Within SCAN, NbO₇Y₃ (C222₁, orthorhombic) is found to have a directional harmonic mean hole mass ⟨1/mh*⟩⁻¹ of 1.878 m₀. Sc_Ba in Ruddlesden-Popper Ba₂O₄Zr (I4/mmm, tetragonal) (1 of 10 replaced) was studied in r2SCAN+D3(BJ)-ATM, where its computed largest energy gap near the Fermi level equals 3.742 eV and its computed HOMO-LUMO gap equals 0.000 eV. A (110) surface slab of CuInRhZr (~9 Å thick, outermost Cu replaced by Co) was studied in vdW-DF3-opt2, where its work function φ equals 4.24 eV. Ta3VPt12 (Fmm2) was studied in DFT (PBEsol), where its volume per atom equals 15.2 Å^3/atom. Within hybrid DFT (HSE06), the (001) surface of ZrTaC2 (P4/nmm) (9.1 Å film) (remark: doubtful: it includes the strain energy of another functional's geometry) is found to have a surface energy per unit area of 1.67 J/m^2. Within DFT (r2SCAN), BiMo₂N₆Y (C2/c, monoclinic) is found to have an average distance between Y and its 6 nearest neighbours of 2.383 angstrom and an average distance between Bi and its 6 nearest neighbours of 2.620 angstrom. the BaF₄H₂O₂Te(100) surface (Pmn2₁, orthorhombic) (8.2 Å slab) was studied in PBEsol+D3(BJ), where its conduction band minimum below the vacuum level equals 2.14 eV. Within DFT (r2SCAN), neutral Sc_In (site 3 of 4) in In₇N₈Sc (C2/m, monoclinic) (32 atoms/cell) is found to have a computed largest energy gap near the Fermi level of 0.846 eV and a computed HOMO-LUMO gap of 0.846 eV. AsNi₂O₆Sc (R3, rhombohedral) was studied in PBEsol+SOC, where its highest spin moment of any atom equals 1.382 Bohr magnetons and its maximum on-site orbital magnetic moment (absolute value) equals 0.114 Bohr magnetons. Within hybrid DFT (HSE06), CdCsLiO₂ (P1̄, triclinic) is found to have a volume per atom of 17.5 Å^3/atom. Within AM05, Lu_Rh in RhTi₂ (I4/mmm, tetragonal) (1 of 9 replaced) (remark: doubtful: it includes the strain energy of another functional's geometry) is found to have a substitutional energy of 3.60 eV. Within DFT (r2SCAN), the (11-20) surface of PtAgBi6 (R-3) (7.0 Å film) is found to have a work function φ of 4.19 eV. the Al₃Pd₄Ti(112̄0) surface (R3̄m, rhombohedral) (6.5 Å slab) was studied in HSE12, where its work function φ equals 4.65 eV. The (001) surface plane of ferrous pseudobrookite (FeO₅Ti₂) (15.0 Å slab) was studied in hybrid DFT (HSE06), where its conduction band minimum below the vacuum level equals 2.96 eV. Within hybrid DFT (HSE06), In_Hg in HgO₂Zn (I4̄2d, tetragonal) (1 of 8 replaced) is found to have a computed largest energy gap near the Fermi level of 0.275 eV and a computed HOMO-LUMO gap of 0.000 eV. The (100) surface of CaO2 (Pna21) (7.0 Å film) was studied in PBEsol+D3(BJ) (remark: doubtful: it includes the strain energy of another functional's geometry), where its surface energy per unit area equals 1.53 J/m^2. the AuIn₂Pd(101̄0) surface (P3̄m1, trigonal) (10.9 Å slab) was studied in hybrid DFT (HSE06), where its work function φ equals 3.84 eV. BaF₆Mo (R3̄, rhombohedral) was studied in DFT (PBEsol), where its net magnetic moment μ equals 0.25 μB/atom. Neutral Ta_Ir (site 1 of 2) in Ir₆TaW (P4/mmm, tetragonal) (32 atoms/cell) was studied in DFT (PBEsol), where its N(E) within ~0.4 eV of EF equals 0.470 states/eV per atom. Within DFT (r2SCAN), Si substituting for C in TiNb2C2 (C2/c) (1 in 12) is found to have a substitutional energy of 3.40 eV. Within N12, Se_N in AgH₄NS₄W (I4̄, tetragonal) (1 of 4 replaced) (remark: doubtful: it includes the strain energy of another functional's geometry) is found to have a substitutional energy of 3.66 eV. A neutral Li vacancy in LiPd2 (Fd-3m) (24-atom cell, Li-rich) was studied in LAK (remark: doubtful: it includes the strain energy of another functional's geometry), where its ΔEf equals 1.89 eV. Within DFT (PBEsol), HfNiY (P4/nmm, tetragonal) (remark: without LO-TO splitting) is found to have an ω_max(Γ) of 204 cm⁻¹. Within PBEsol+DMFT, the (010) surface of Fe5Si (Cmmm) (5.9 Å film) is found to have a highest long-lived on-site d-electron moment in the paramagnetic (PM) phase of 2.156 Bohr magnetons and a max. d-shell μ_inst of 2.527 Bohr magnetons.